{"compound": "polar orthorhombic (Pca21) Hf0.5Zr0.5O2 with Te on 12.5% of the cation sites", "system": "zero external stress, random alloy modelled by one Hf14Zr14Te4O64 SQS", "method": "r2SCAN+rVV10", "CN_eff(Te)": 4.6, "mean bond distance of Te to its bonded neighbours [Å]": 2.066, "CN_eff(Hf)": 6.8, "mean bond distance of Hf to its bonded neighbours [Å]": 2.137, "CN_eff(Zr)": 6.7, "mean bond distance of Zr to its bonded neighbours [Å]": 2.149}
{"compound": "antipolar orthorhombic Pbca ZrO2 with a tellurium cation fraction of 12.5%", "system": "zero external stress, random alloy modelled by one Zr28Te4O64 SQS", "method": "r2SCAN+rVV10", "CN_eff(Te)": 4.6, "mean bond distance of Te to its bonded neighbours [Å]": 2.074, "CN_eff(Zr)": 6.8, "mean bond distance of Zr to its bonded neighbours [Å]": 2.154, "CN_eff(O)": 3.3, "mean bond distance of O to its bonded neighbours [Å]": 2.146}
{"compound": "rutile TiO2 with 2 Ti replaced by Te in a supercell of 8 formula units", "system": "single quasirandom supercell with Cm symmetry at zero stress", "method": "r2SCAN+rVV10", "remark": "not checked against measurements", "CN_eff(Te)": 4.6, "maximum displacement d_max of Te from its ideal site [Å]": 0.23, "maximum displacement d_max of O from its ideal site [Å]": 0.39}
{"compound": "polar orthorhombic (Pca21) HfO2 with Te on 12.5% of the cation sites", "system": "stress-free, one quasi-random Hf28Te4O64 cell", "method": "r2SCAN+rVV10", "CN_eff(Te)": 4.7, "mean bond distance of Te to its bonded neighbours [Å]": 2.071, "CN_eff(Hf)": 6.8, "mean bond distance of Hf to its bonded neighbours [Å]": 2.135, "CN_eff(O)": 3.3, "mean bond distance of O to its bonded neighbours [Å]": 2.128}
{"compound": "Te-doped monoclinic HfO2 (P21/c) with 3.12% of cation sites substituted", "system": "zero external stress, random alloy modelled by one Hf31TeO64 SQS", "method": "r2SCAN+rVV10", "CN_eff(Te)": 4.3, "mean bond distance of Te to its bonded neighbours [Å]": 2.044, "CN_eff(Hf)": 6.7, "mean bond distance of Hf to its bonded neighbours [Å]": 2.127, "CN_eff(O)": 3.4, "mean bond distance of O to its bonded neighbours [Å]": 2.127}